{"compound": "HfO2", "space_group": "P42/nmc", "method": "GGA-PBEsol", "remark": "doubtful", "mean distance to the closest neighbouring atom [Å]": 2.057, "smallest separation between any hafnium atom and another atom [Å]": 2.057}
{"compound": "AlGa2Sb3", "space_group": "P3m1", "method": "LDA", "bulk modulus K [GPa]": 56}
{"compound": "ZrTi3Si4", "space_group": "Pm", "system": "+2.4% biaxial strain in the (100) plane, other dimensions held", "method": "PET-MAD-S 1.6 (machine-learned potential)", "E(ε) − E(0) [meV/atom]": 17.72, "average in-plane normal stress (+ tensile, − compressive) [GPa]": 7.205}
{"compound": "intermetallic Ni3Cu", "space_group": "I4/mmm, No. 139", "method": "PW91", "density of states within about 0.2 eV of the Fermi energy [states/eV per atom]": 1.188, "mean carrier speed at the Fermi energy [10⁵ m/s]": 2.189, "spin polarization P close to the Fermi level [%]": -65.94, "max. atomic spin moment m_s [μ_B]": 0.545}